Calculated properties

Compound, Symmetry, Case, Functional, Remark, Result, experiment
Pd6Si2Ge, P-6, -, PET-OMat-S (machine-learned potential), -, bulk modulus 165 GPa, -
monoclinic hafnium oxide, -, "N_O center (4-fold site), doped with 12.5% nitrogen", PBE, -, calculated widest gap near the Fermi level 2.865 eV; calculated gap between filled and empty levels 0.302 eV, "undoped HfO2 (monoclinic, P21/c): band gap 5.7 eV"
hafnium diselenide, -, 2D sheet, PW91, -, electron affinity 5.0 eV, -
GaNbS2Se2, Pm, "neutral Ga vacancy, 24-atom cell, from the pure elements", optB88-vdW, doubtful: it includes the strain energy of another functional's geometry, defect formation energy 2.3 eV, -
(010)-oriented Fe₅Co surface, "Cmmm, No. 65", thickness t = 8.0 Å, PBE, -, mean distance to the nearest neighbour 2.435 Å; distance between the film's outermost nuclei 6.096 Å; shortest distance between two atoms 2.373 Å, -
Na6O2BrCl, Fm-3m, -, HSE06@PBE, -, calculated widest gap near the Fermi level 3.684 eV; calculated gap between filled and empty levels 3.684 eV, -
SrZn₂Sb₂, "P3̄m1, No. 164", "Se_Sb center, 1 in every 12 substituted", r2SCAN, -, lattice constant a 4.529 Å; lattice constant c 7.614 Å; mean distance from the doped site to its 4 nearest neighbours 2.766 Å; change in volume per atom -0.615 %, -
MoW2O9, P-3m1, -, MACE-MPA-0 (machine-learned potential), -, volume 14 Å³ per atom, -